Relaxed structures from a DFT study of Si on C's site at the C core of the basal 30° Shockley partial in SiC (P63mc)

They can include metastable forms and reference structures, such as a clean host or a free molecule. Learned potentials proposed many of the starting structures, and made any amorphous part.

The defect in the dipole's cell (C447Si449, charge -1, net moment 1 μB), relaxed in r2SCAN:
896
Lattice="19.1785 -20.1684 -0.681 18.2296 20.1684 0.7312 0 0 12.3107" pbc="T T T"
C 10.254 -0.512 0.02
Si 20.823 -2.199 0.131
C 15.439 -0.332 0.073
Si 11.902 0.271 0.082
C 17.261 -17.957 0.195
Si 20.822 -17.329 0.201
C 20.901 -5.353 0.241
Si 19.109 -4.729 0.227
C 19.06 -2.834 0.155
C 24.435 -2.8 0.183
Si 15.507 -2.222 0.183
Si 26.21 -2.138 0.196
C 15.547 -15.436 0.287
C 20.877 -15.438 0.253
Si 19.106 -14.807 0.262
C 19.136 -12.912 0.292
C 24.497 -12.922 0.316
Si 15.583 -12.291 0.325
Si 20.921 -12.288 0.294
C 15.594 -10.409 0.324
C 20.931 -10.396 0.304
Si 17.369 -9.774 0.302
Si 22.713 -9.76 0.325
C 17.366 -7.883 0.283
C 22.707 -7.859 0.318
Si 15.587 -7.266 0.296
Si 20.92 -7.243 0.283
C 15.573 -5.382 0.267
Si 13.791 -4.766 0.304
Si 24.475 -4.696 0.277
C 13.764 -2.875 0.261
C 13.804 -12.907 0.365
C 10.256 -10.397 0.429
C 26.286 -10.4 0.386
Si 12.037 -9.781 0.375
C 12.035 -7.904 0.355
Si 10.25 -7.301 0.419
Si 26.285 -7.211 0.392
C 10.247 -5.441 0.426
C 26.282 -5.299 0.358
Si 10.267 -2.341 0.384
Si 28.07 -9.767 0.452
C 28.066 -7.854 0.477
Si 8.482 -4.788 0.504
Si 29.895 -4.699 0.544
C 31.672 -5.35 0.597
C 8.489 -2.907 0.551
C 29.938 -2.802 0.604
C 3.209 -2.845 0.671
Si 4.988 -2.217 0.659
Si 31.751 -2.192 0.691
Si 8.65 0.24 0.687
C 5.023 -0.323 0.77
C 31.876 -0.298 0.838
Si 3.294 0.316 0.789
Si 35.412 0.321 0.842
Si 30.14 0.343 0.911
C 3.407 2.209 0.882
Si 7.039 2.79 0.948
C 8.835 2.12 1.004
C 30.2 2.241 1.026
Si 33.734 2.845 0.963
C 7.083 4.691 1
Si 5.297 5.342 0.968
Si 7.11 7.863 1.044
Si 28.479 2.97 1.142
Si 10.698 5.299 1.124
Si 32.014 5.372 1.07
C 10.69 7.217 1.125
C 12.504 4.696 1.249
C 28.489 4.825 1.163
Si 26.709 5.418 1.24
C 26.707 7.294 1.232
Si 12.473 7.856 1.205
Si 28.487 7.901 1.173
C 12.464 9.757 1.216
Si 24.925 10.396 1.23
C 24.926 12.274 1.229
Si 12.472 12.923 1.248
C 25.001 2.251 1.315
Si 12.536 2.799 1.337
C 23.184 4.752 1.321
Si 16.079 5.351 1.324
Si 21.405 5.373 1.341
C 16.054 7.248 1.282
C 21.384 7.264 1.309
Si 17.829 7.877 1.303
Si 23.153 7.896 1.284
C 17.818 9.767 1.292
C 23.148 9.774 1.267
Si 14.248 10.391 1.261
Si 19.597 10.4 1.293
C 14.252 12.292 1.283
C 19.602 12.293 1.302
Si 17.827 12.916 1.31
Si 23.158 12.909 1.273
C 17.85 14.805 1.342
C 23.17 14.79 1.305
Si 16.079 15.438 1.341
Si 21.407 15.432 1.341
Si 25.077 0.352 1.436
C 14.359 2.193 1.409
C 19.714 2.216 1.426
Si 17.924 2.837 1.423
Si 23.226 2.865 1.37
C 17.869 4.728 1.356
C 16.126 17.334 1.403
Si 17.916 17.964 1.422
C 23.349 -0.298 1.525
Si 19.816 0.32 1.534
C 17.99 19.86 1.503
C 18.072 -0.321 1.574
Si 14.507 0.295 1.581
C 19.92 -17.958 1.726
Si 18.159 -17.328 1.742
C 16.402 -2.848 1.728
C 21.736 -2.823 1.692
Si 18.156 -2.21 1.683
Si 23.505 -2.182 1.687
C 12.772 -0.356 1.654
C 18.209 -15.439 1.796
Si 16.441 -14.806 1.826
Si 21.787 -14.813 1.801
C 21.814 -12.913 1.83
Si 18.249 -12.29 1.836
C 18.259 -10.403 1.84
Si 20.038 -9.767 1.839
C 14.701 -7.891 1.844
C 20.032 -7.872 1.824
Si 18.249 -7.253 1.815
C 18.23 -5.366 1.778
C 23.584 -5.334 1.818
Si 16.445 -4.74 1.789
Si 21.785 -4.718 1.773
C 27.207 -2.721 1.815
Si 12.851 -2.247 1.793
C 16.468 -12.914 1.856
Si 12.922 -12.278 1.914
Si 23.604 -12.293 1.853
C 12.928 -10.403 1.907
C 23.608 -10.395 1.87
Si 14.704 -9.776 1.866
Si 25.393 -9.759 1.915
C 25.388 -7.846 1.92
Si 12.921 -7.277 1.88
Si 23.598 -7.229 1.861
C 12.913 -5.403 1.861
Si 11.135 -4.79 1.938
Si 27.192 -4.654 1.903
C 11.116 -2.914 1.937
Si 9.364 -9.778 1.978
C 9.361 -7.906 1.967
Si 7.589 -7.276 2.026
Si 28.965 -7.223 2.034
C 7.595 -5.403 2.051
C 28.975 -5.317 2.051
Si 5.837 -4.748 2.11
Si 7.648 -2.245 2.132
Si 29.051 -2.16 2.144
Si 32.58 -4.722 2.161
C 5.863 -2.859 2.17
C 32.628 -2.826 2.229
Si 2.343 -2.207 2.224
C 7.732 -0.357 2.23
Si 34.427 -2.201 2.269
C 2.403 -0.312 2.309
Si 0.655 0.319 2.325
Si 5.985 0.292 2.295
Si 27.636 0.55 2.347
C 34.512 -0.306 2.369
Si 32.757 0.329 2.404
Si 4.334 2.824 2.437
C 29.273 -0.294 2.455
C 6.108 2.182 2.454
C 32.839 2.218 2.497
C 4.386 4.718 2.492
Si 9.791 2.721 2.622
Si 31.089 2.86 2.567
C 9.793 4.649 2.627
C 31.122 4.748 2.615
Si 8.001 5.307 2.563
C 8.006 7.224 2.587
C 27.62 2.367 2.705
Si 29.368 5.416 2.694
C 29.375 7.291 2.704
Si 9.792 7.85 2.654
C 9.786 9.758 2.68
Si 11.568 10.394 2.745
Si 25.852 2.917 2.824
C 25.827 4.789 2.798
Si 13.395 5.331 2.796
Si 24.054 5.396 2.844
C 13.376 7.235 2.758
C 18.723 7.257 2.848
C 24.043 7.28 2.821
Si 15.155 7.867 2.809
Si 20.494 7.885 2.845
Si 25.817 7.901 2.778
C 15.144 9.761 2.806
C 20.486 9.771 2.83
C 25.814 9.773 2.761
Si 16.925 10.395 2.829
Si 22.262 10.403 2.811
C 11.569 12.302 2.772
C 16.931 12.292 2.844
C 22.266 12.291 2.815
Si 15.152 12.916 2.831
Si 20.495 12.916 2.842
C 11.633 2.159 2.867
C 22.362 2.23 2.928
Si 15.243 2.823 2.943
Si 20.582 2.848 2.95
C 15.194 4.716 2.863
C 20.531 4.737 2.891
Si 18.748 5.362 2.887
C 15.176 14.808 2.864
C 20.514 14.802 2.875
Si 18.748 15.437 2.891
C 26.057 -0.248 2.99
Si 22.453 0.335 3.044
C 17.046 2.207 2.971
C 18.789 17.33 2.95
C 15.415 -0.333 3.135
C 20.711 -0.312 3.089
Si 17.158 0.31 3.091
C 19.059 -2.836 3.234
Si 20.821 -2.199 3.21
Si 11.823 0.267 3.158
C 17.261 -17.957 3.271
Si 20.829 -17.333 3.276
C 20.881 -15.441 3.329
Si 19.109 -14.809 3.339
C 15.567 -5.379 3.343
C 20.9 -5.354 3.319
Si 19.109 -4.73 3.305
C 13.749 -2.867 3.332
C 24.452 -2.787 3.26
Si 15.495 -2.222 3.256
Si 26.238 -2.118 3.28
C 15.548 -15.436 3.363
C 13.804 -12.907 3.442
C 19.138 -12.914 3.369
C 24.497 -12.923 3.394
Si 15.583 -12.29 3.402
Si 20.923 -12.289 3.37
C 15.592 -10.406 3.4
C 20.931 -10.398 3.38
Si 17.368 -9.772 3.379
Si 22.713 -9.762 3.402
C 12.034 -7.897 3.432
C 17.364 -7.881 3.359
C 22.706 -7.861 3.395
Si 15.583 -7.262 3.374
Si 20.92 -7.244 3.361
C 26.284 -5.299 3.434
Si 13.784 -4.757 3.381
Si 24.481 -4.69 3.354
C 10.257 -10.396 3.506
C 26.287 -10.401 3.463
Si 12.036 -9.777 3.452
Si 28.07 -9.767 3.529
Si 10.253 -7.285 3.489
Si 26.285 -7.211 3.469
C 10.252 -5.417 3.494
Si 10.244 -2.305 3.518
C 10.24 -0.495 3.51
C 28.067 -7.854 3.554
Si 8.481 -4.781 3.586
Si 29.893 -4.7 3.626
C 8.48 -2.913 3.645
C 31.671 -5.35 3.676
C 3.217 -2.842 3.745
C 29.934 -2.804 3.694
Si 5.002 -2.218 3.731
Si 31.746 -2.188 3.776
C 5.071 -0.324 3.817
Si 8.647 0.25 3.835
C 31.856 -0.294 3.935
Si 3.321 0.312 3.85
Si 35.413 0.321 3.919
Si 30.1 0.351 4.006
C 3.418 2.204 3.955
Si 7.043 2.793 4.029
Si 33.734 2.845 4.04
Si 5.299 5.341 4.046
C 8.825 2.136 4.093
C 30.202 2.238 4.11
C 7.081 4.693 4.08
Si 32.015 5.373 4.147
Si 7.11 7.86 4.12
Si 28.473 2.926 4.229
C 28.484 4.8 4.245
Si 10.698 5.295 4.2
C 10.69 7.215 4.202
C 12.504 4.694 4.326
Si 26.711 5.413 4.319
C 26.709 7.291 4.31
Si 12.472 7.855 4.281
Si 28.486 7.903 4.251
C 12.464 9.757 4.293
C 23.149 9.776 4.344
Si 14.248 10.391 4.339
Si 24.926 10.4 4.306
C 24.928 12.28 4.303
Si 12.471 12.923 4.326
Si 23.159 12.912 4.349
C 25.001 2.261 4.389
Si 12.534 2.794 4.413
Si 23.227 2.866 4.445
C 17.869 4.727 4.432
C 23.183 4.753 4.398
Si 16.079 5.35 4.4
Si 21.406 5.374 4.418
C 16.054 7.248 4.359
C 21.384 7.265 4.386
Si 17.828 7.877 4.38
Si 23.154 7.897 4.361
C 17.818 9.766 4.37
Si 19.596 10.4 4.371
C 14.252 12.292 4.36
C 19.602 12.293 4.38
Si 17.827 12.916 4.388
C 17.85 14.805 4.42
C 23.173 14.793 4.38
Si 16.079 15.438 4.418
Si 21.41 15.434 4.417
Si 25.116 0.369 4.497
C 14.359 2.192 4.487
C 19.713 2.216 4.502
Si 17.923 2.836 4.499
C 16.127 17.333 4.48
Si 17.916 17.964 4.499
C 18.063 -0.322 4.646
C 23.369 -0.289 4.585
Si 19.81 0.32 4.609
C 17.988 19.859 4.579
C 12.78 -0.356 4.724
Si 14.503 0.294 4.654
C 19.922 -17.959 4.801
Si 18.16 -17.329 4.819
Si 21.787 -4.716 4.85
C 16.396 -2.847 4.802
C 21.74 -2.82 4.767
Si 18.152 -2.21 4.758
Si 23.509 -2.174 4.76
C 18.209 -15.44 4.872
Si 16.442 -14.806 4.902
Si 21.786 -14.812 4.878
C 16.468 -12.914 4.932
C 21.814 -12.913 4.908
Si 18.249 -12.29 4.912
Si 23.604 -12.292 4.93
C 18.259 -10.402 4.917
C 23.608 -10.394 4.947
Si 14.705 -9.777 4.943
Si 20.037 -9.767 4.916
C 14.703 -7.892 4.922
C 20.031 -7.872 4.901
Si 18.248 -7.253 4.892
Si 23.599 -7.229 4.936
C 12.918 -5.409 4.939
C 18.228 -5.366 4.855
C 23.585 -5.334 4.892
Si 16.442 -4.739 4.865
C 27.198 -2.732 4.897
Si 12.848 -2.243 4.872
Si 12.923 -12.277 4.99
C 12.929 -10.402 4.983
Si 25.393 -9.758 4.992
C 9.363 -7.901 5.038
C 25.389 -7.846 4.997
Si 12.924 -7.279 4.958
Si 11.141 -4.798 5.018
Si 27.189 -4.658 4.982
C 11.129 -2.944 5.026
Si 9.364 -9.775 5.052
Si 7.589 -7.276 5.102
Si 28.965 -7.225 5.112
C 7.594 -5.405 5.129
C 28.973 -5.321 5.13
Si 5.835 -4.749 5.189
Si 32.582 -4.724 5.237
Si 7.635 -2.241 5.215
Si 29.022 -2.149 5.223
C 5.856 -2.862 5.251
C 32.633 -2.828 5.304
Si 2.347 -2.207 5.298
Si 34.43 -2.201 5.345
C 7.683 -0.353 5.328
C 2.414 -0.312 5.374
C 34.52 -0.307 5.443
Si 0.66 0.318 5.396
Si 5.964 0.296 5.378
C 29.16 -0.264 5.516
Si 32.769 0.33 5.473
C 6.102 2.187 5.533
Si 4.333 2.827 5.515
C 32.843 2.219 5.574
Si 31.093 2.862 5.641
C 4.384 4.721 5.569
Si 8.001 5.31 5.641
Si 9.79 2.726 5.699
C 9.793 4.653 5.708
C 31.123 4.749 5.692
C 8.006 7.225 5.665
Si 9.792 7.85 5.731
C 27.591 2.371 5.778
Si 29.37 5.419 5.763
C 13.377 7.239 5.834
C 29.376 7.293 5.778
C 9.786 9.758 5.757
C 25.815 9.774 5.836
Si 11.569 10.394 5.823
C 11.633 2.162 5.946
Si 25.838 2.928 5.899
C 15.195 4.717 5.94
C 25.821 4.796 5.877
Si 13.397 5.337 5.869
Si 24.051 5.4 5.922
C 18.722 7.256 5.926
C 24.041 7.283 5.898
Si 15.155 7.869 5.885
Si 20.494 7.885 5.923
Si 25.817 7.902 5.854
C 15.145 9.762 5.884
C 20.486 9.771 5.908
Si 16.926 10.395 5.907
Si 22.262 10.403 5.888
C 11.569 12.302 5.85
C 16.931 12.292 5.921
C 22.267 12.291 5.891
Si 15.152 12.915 5.909
Si 20.495 12.917 5.919
C 15.177 14.807 5.941
C 25.95 -0.286 6.046
C 17.048 2.207 6.048
C 22.365 2.23 6.005
Si 15.245 2.824 6.018
Si 20.583 2.847 6.026
C 20.531 4.736 5.968
Si 18.748 5.361 5.964
C 20.515 14.803 5.951
Si 18.748 15.437 5.968
C 18.791 17.331 6.027
Si 22.463 0.335 6.112
Si 27.59 0.554 6.142
C 15.422 -0.334 6.208
C 20.717 -0.312 6.162
Si 11.809 0.264 6.214
Si 17.161 0.311 6.166
C 17.262 -17.957 6.349
C 19.06 -2.835 6.309
C 24.435 -2.8 6.339
Si 15.496 -2.222 6.333
Si 20.823 -2.2 6.285
Si 20.825 -17.33 6.353
C 15.547 -15.436 6.441
C 20.878 -15.439 6.406
Si 19.107 -14.808 6.416
C 19.137 -12.913 6.446
Si 20.921 -12.288 6.447
C 17.365 -7.881 6.437
Si 20.92 -7.243 6.438
C 15.568 -5.38 6.421
C 20.901 -5.353 6.395
Si 19.109 -4.729 6.381
Si 24.475 -4.696 6.432
C 13.75 -2.868 6.411
Si 26.21 -2.138 6.351
C 13.804 -12.907 6.519
C 24.496 -12.92 6.472
Si 15.583 -12.29 6.479
C 15.593 -10.408 6.477
C 20.931 -10.396 6.457
C 26.286 -10.399 6.54
Si 12.037 -9.779 6.529
Si 17.369 -9.773 6.456
Si 22.713 -9.76 6.478
C 12.034 -7.901 6.508
C 22.707 -7.859 6.472
Si 15.584 -7.263 6.451
Si 26.285 -7.211 6.547
C 26.282 -5.299 6.514
Si 13.786 -4.758 6.457
C 10.257 -10.397 6.582
Si 28.07 -9.767 6.607
C 28.066 -7.854 6.633
Si 10.252 -7.293 6.565
C 10.248 -5.429 6.569
Si 10.242 -2.297 6.577
C 10.236 -0.495 6.562
Si 8.48 -4.785 6.663
Si 29.895 -4.699 6.699
C 8.479 -2.913 6.723
C 31.672 -5.35 6.753
C 3.212 -2.844 6.824
C 29.938 -2.802 6.759
Si 4.993 -2.219 6.809
Si 31.751 -2.192 6.846
C 5.045 -0.324 6.894
Si 3.307 0.314 6.927
Si 8.648 0.253 6.888
C 31.876 -0.298 6.994
Si 35.413 0.321 6.996
C 3.411 2.207 7.032
Si 30.139 0.343 7.066
Si 7.037 2.798 7.106
Si 33.734 2.844 7.118
Si 5.296 5.344 7.124
C 8.822 2.137 7.171
C 30.199 2.24 7.181
C 7.079 4.697 7.158
Si 32.014 5.372 7.225
Si 7.109 7.863 7.197
Si 28.479 2.97 7.297
C 28.489 4.825 7.318
Si 10.698 5.301 7.276
C 10.69 7.219 7.279
Si 28.487 7.901 7.328
C 12.508 4.708 7.397
Si 26.709 5.419 7.396
C 16.054 7.249 7.436
C 26.707 7.294 7.387
Si 12.473 7.856 7.359
Si 23.153 7.896 7.44
C 12.465 9.757 7.371
C 17.818 9.767 7.448
C 23.148 9.774 7.422
Si 14.249 10.391 7.416
Si 19.597 10.4 7.448
Si 24.925 10.396 7.382
C 14.253 12.292 7.438
C 24.926 12.274 7.377
Si 12.472 12.923 7.404
Si 23.158 12.91 7.426
C 25.001 2.251 7.47
Si 12.545 2.816 7.476
Si 23.226 2.865 7.525
C 17.869 4.727 7.51
C 23.183 4.752 7.476
Si 16.079 5.35 7.478
Si 21.405 5.373 7.496
C 21.384 7.264 7.464
Si 17.828 7.877 7.458
C 19.602 12.293 7.457
Si 17.827 12.916 7.465
C 17.85 14.805 7.497
C 23.171 14.791 7.457
Si 16.079 15.438 7.496
Si 21.409 15.432 7.495
Si 25.077 0.352 7.591
C 14.364 2.195 7.563
C 19.714 2.216 7.579
Si 17.924 2.837 7.576
C 16.127 17.334 7.558
Si 17.917 17.964 7.576
C 18.068 -0.321 7.721
C 23.348 -0.298 7.679
Si 14.521 0.296 7.723
Si 19.814 0.32 7.685
C 17.991 19.859 7.655
C 21.735 -2.823 7.847
Si 18.154 -2.21 7.834
Si 23.504 -2.182 7.842
C 12.798 -0.36 7.782
C 19.92 -17.957 7.878
Si 18.159 -17.328 7.896
C 18.209 -15.439 7.95
C 18.23 -5.366 7.932
Si 16.444 -4.74 7.942
Si 21.785 -4.718 7.928
C 16.4 -2.848 7.877
Si 16.441 -14.806 7.98
Si 21.781 -14.809 7.955
C 16.468 -12.915 8.009
C 21.811 -12.91 7.985
Si 18.248 -12.29 7.99
Si 23.6 -12.286 8.007
C 18.259 -10.402 7.994
C 23.607 -10.39 8.024
Si 14.706 -9.779 8.021
Si 20.038 -9.767 7.993
C 14.705 -7.895 8
C 20.032 -7.871 7.978
Si 12.925 -7.286 8.035
Si 18.249 -7.253 7.969
Si 23.598 -7.229 8.016
C 12.921 -5.416 8.016
C 23.584 -5.334 7.973
C 27.207 -2.721 7.971
Si 12.852 -2.247 7.951
Si 12.923 -12.279 8.068
C 12.929 -10.404 8.06
Si 9.364 -9.78 8.129
Si 25.392 -9.757 8.069
C 9.361 -7.907 8.115
C 25.388 -7.845 8.075
Si 11.143 -4.822 8.086
Si 27.191 -4.654 8.059
C 11.13 -2.959 8.087
Si 7.586 -7.286 8.177
Si 28.965 -7.223 8.189
C 7.588 -5.42 8.2
C 28.975 -5.317 8.207
Si 5.832 -4.752 8.265
Si 32.58 -4.722 8.316
C 5.853 -2.862 8.329
Si 7.635 -2.254 8.293
Si 29.051 -2.16 8.3
C 32.629 -2.825 8.384
Si 2.343 -2.207 8.376
Si 34.427 -2.201 8.424
C 7.665 -0.354 8.381
Si 5.936 0.298 8.443
C 2.407 -0.312 8.453
C 34.513 -0.306 8.523
Si 0.657 0.32 8.475
Si 27.636 0.55 8.503
C 29.273 -0.294 8.611
Si 32.757 0.329 8.559
C 6.09 2.194 8.609
Si 4.321 2.833 8.591
C 4.378 4.726 8.647
C 32.84 2.218 8.652
Si 31.089 2.86 8.722
Si 7.995 5.319 8.719
C 8.005 7.232 8.742
Si 9.776 2.738 8.774
C 9.791 4.661 8.785
C 31.122 4.747 8.77
Si 29.368 5.416 8.849
Si 9.792 7.853 8.809
C 9.786 9.76 8.835
C 27.62 2.368 8.861
Si 13.397 5.335 8.949
C 13.377 7.238 8.914
C 29.375 7.291 8.858
Si 25.817 7.901 8.932
C 25.814 9.773 8.914
Si 11.569 10.394 8.901
C 11.569 12.303 8.928
C 11.656 2.209 9.009
Si 25.852 2.917 8.979
C 15.195 4.717 9.019
C 20.53 4.736 9.046
C 25.827 4.789 8.953
Si 18.747 5.361 9.042
Si 24.054 5.396 8.999
C 18.722 7.256 9.004
C 24.042 7.28 8.976
Si 15.155 7.868 8.964
Si 20.494 7.885 9
C 15.144 9.762 8.961
C 20.486 9.771 8.985
Si 16.926 10.395 8.984
Si 22.262 10.403 8.966
C 16.931 12.292 8.999
C 22.267 12.29 8.968
Si 15.152 12.916 8.987
Si 20.495 12.916 8.997
C 15.176 14.808 9.019
C 20.514 14.802 9.029
Si 18.748 15.437 9.046
C 26.057 -0.248 9.145
C 17.051 2.207 9.126
C 22.362 2.23 9.083
Si 15.248 2.824 9.096
Si 20.582 2.848 9.104
C 18.789 17.33 9.104
C 20.709 -0.312 9.243
Si 17.169 0.311 9.243
Si 22.452 0.335 9.198
C 15.433 -0.333 9.285
Si 11.972 0.349 9.284
C 17.262 -17.957 9.426
Si 20.822 -17.329 9.431
C 19.058 -2.835 9.388
C 24.451 -2.787 9.415
Si 15.504 -2.223 9.408
Si 20.82 -2.199 9.364
Si 26.237 -2.118 9.435
C 15.548 -15.436 9.519
C 20.877 -15.437 9.485
Si 19.106 -14.807 9.494
C 19.136 -12.912 9.524
C 24.489 -12.908 9.549
Si 20.92 -12.287 9.525
C 20.93 -10.396 9.536
Si 17.37 -9.774 9.534
C 17.367 -7.883 9.514
Si 15.587 -7.267 9.529
Si 20.919 -7.244 9.516
C 15.573 -5.383 9.498
C 20.9 -5.354 9.474
Si 13.79 -4.77 9.534
Si 19.108 -4.729 9.459
Si 24.481 -4.689 9.51
C 13.76 -2.878 9.482
C 13.804 -12.908 9.597
Si 15.583 -12.292 9.556
C 15.594 -10.41 9.555
C 26.286 -10.398 9.618
Si 12.037 -9.783 9.606
Si 22.712 -9.76 9.557
C 12.036 -7.906 9.586
C 22.706 -7.86 9.55
Si 10.252 -7.302 9.643
Si 26.285 -7.21 9.624
C 26.284 -5.298 9.59
C 10.256 -10.397 9.66
Si 28.07 -9.766 9.684
C 28.067 -7.853 9.71
C 10.249 -5.439 9.651
Si 8.46 -4.822 9.741
Si 10.255 -2.519 9.679
C 31.671 -5.35 9.831
Si 29.893 -4.7 9.782
C 8.45 -2.962 9.799
C 29.934 -2.804 9.849
C 3.208 -2.844 9.901
Si 4.988 -2.219 9.888
Si 31.746 -2.188 9.931
C 5.04 -0.322 9.976
Si 3.3 0.316 10.006
Si 8.34 0.375 9.987
C 31.856 -0.294 10.09
Si 35.415 0.321 10.073
C 3.407 2.209 10.111
Si 30.1 0.351 10.161
C 8.755 2.221 10.243
Si 33.734 2.845 10.195
Si 6.995 2.851 10.187
C 7.056 4.733 10.236
Si 5.281 5.363 10.202
C 30.202 2.239 10.265
Si 32.015 5.372 10.302
Si 7.107 7.865 10.275
Si 10.253 -0.45 10.391
Si 28.473 2.926 10.384
C 28.484 4.801 10.4
Si 10.699 5.302 10.354
C 10.69 7.219 10.358
Si 12.473 7.856 10.438
Si 28.486 7.902 10.405
C 12.465 9.758 10.449
C 25 2.26 10.544
C 12.508 4.703 10.485
Si 26.711 5.413 10.474
C 16.054 7.249 10.514
C 21.384 7.265 10.541
C 26.708 7.291 10.465
Si 17.828 7.877 10.536
Si 23.153 7.896 10.517
C 17.818 9.766 10.525
C 23.148 9.774 10.499
Si 14.249 10.391 10.494
Si 19.597 10.4 10.526
Si 24.925 10.396 10.462
C 14.253 12.293 10.516
C 19.603 12.293 10.535
C 24.927 12.275 10.458
Si 12.472 12.923 10.482
Si 17.827 12.916 10.543
Si 23.158 12.908 10.504
C 23.17 14.79 10.536
C 14.371 2.192 10.644
Si 12.55 2.809 10.568
Si 23.227 2.866 10.6
C 17.869 4.727 10.588
C 23.183 4.753 10.553
Si 16.079 5.35 10.556
Si 21.405 5.373 10.573
C 17.85 14.805 10.575
Si 16.08 15.438 10.573
Si 21.407 15.432 10.573
C 16.127 17.333 10.635
C 23.368 -0.289 10.74
Si 25.115 0.369 10.652
C 19.714 2.216 10.659
Si 17.924 2.837 10.656
Si 17.917 17.964 10.653
C 17.991 19.86 10.733
C 18.066 -0.321 10.805
Si 14.556 0.293 10.817
Si 19.812 0.32 10.766
C 21.739 -2.82 10.922
Si 18.154 -2.21 10.914
Si 23.508 -2.174 10.915
C 12.862 -0.368 10.904
C 19.919 -17.957 10.958
Si 18.158 -17.328 10.975
C 18.208 -15.439 11.029
Si 21.779 -14.806 11.035
Si 18.249 -7.254 11.048
C 18.23 -5.366 11.01
C 23.585 -5.334 11.048
Si 16.444 -4.741 11.021
Si 21.786 -4.716 11.005
C 16.4 -2.847 10.958
Si 12.881 -2.272 11.027
Si 16.441 -14.806 11.058
C 16.467 -12.915 11.088
C 21.81 -12.909 11.064
Si 12.923 -12.279 11.146
Si 18.248 -12.29 11.068
Si 23.6 -12.287 11.088
C 12.93 -10.404 11.139
C 18.259 -10.403 11.073
C 23.607 -10.391 11.104
Si 14.709 -9.783 11.099
Si 20.038 -9.767 11.072
Si 25.392 -9.757 11.148
C 14.712 -7.903 11.077
C 20.032 -7.872 11.057
Si 12.935 -7.299 11.113
Si 23.598 -7.229 11.092
C 12.939 -5.438 11.094
Si 27.189 -4.658 11.137
C 27.198 -2.731 11.052
Si 9.364 -9.78 11.209
C 9.362 -7.907 11.197
C 25.388 -7.845 11.153
Si 11.162 -4.868 11.188
C 11.179 -3.045 11.202
Si 7.586 -7.287 11.263
Si 28.965 -7.225 11.267
C 7.586 -5.419 11.292
C 28.973 -5.321 11.285
Si 5.829 -4.755 11.345
Si 32.582 -4.724 11.393
C 5.842 -2.867 11.408
Si 7.611 -2.247 11.366
Si 29.022 -2.149 11.378
C 32.634 -2.828 11.46
Si 2.343 -2.207 11.456
Si 34.43 -2.201 11.5
C 2.409 -0.311 11.536
C 7.571 -0.347 11.526
C 34.521 -0.307 11.598
Si 0.657 0.32 11.555
Si 5.889 0.307 11.561
Si 32.77 0.33 11.628
C 29.16 -0.264 11.671
C 6.078 2.201 11.691
C 32.844 2.219 11.73
Si 4.315 2.839 11.674
C 4.375 4.73 11.725
Si 9.781 2.744 11.85
Si 31.093 2.862 11.796
C 31.124 4.749 11.847
Si 7.995 5.319 11.796
C 8.005 7.231 11.821
C 27.591 2.371 11.933
C 9.791 4.66 11.861
Si 29.369 5.418 11.919
C 29.376 7.293 11.933
Si 9.792 7.852 11.887
C 9.786 9.759 11.913
C 25.821 4.796 12.032
Si 13.397 5.336 12.031
C 13.377 7.238 11.993
Si 15.155 7.868 12.042
Si 25.816 7.901 12.01
C 15.145 9.762 12.039
C 25.814 9.773 11.993
Si 11.569 10.394 11.978
Si 22.262 10.403 12.044
C 11.569 12.302 12.005
C 22.267 12.29 12.047
C 11.64 2.159 12.096
Si 25.838 2.928 12.054
C 15.195 4.718 12.098
C 20.531 4.736 12.124
Si 18.748 5.361 12.12
Si 24.051 5.399 12.077
C 18.722 7.256 12.082
C 24.041 7.282 12.054
Si 20.494 7.885 12.078
C 20.486 9.771 12.063
Si 16.926 10.395 12.062
C 16.931 12.292 12.077
Si 15.153 12.915 12.064
Si 20.495 12.916 12.075
C 15.177 14.807 12.097
C 20.514 14.802 12.107
Si 18.747 15.437 12.124
C 25.95 -0.286 12.201
C 17.051 2.208 12.206
C 22.365 2.23 12.161
Si 15.248 2.825 12.178
Si 20.584 2.847 12.183
C 18.788 17.331 12.183
C 20.717 -0.311 12.32
Si 17.171 0.311 12.333
Si 22.464 0.335 12.268
Si 27.59 0.554 12.297
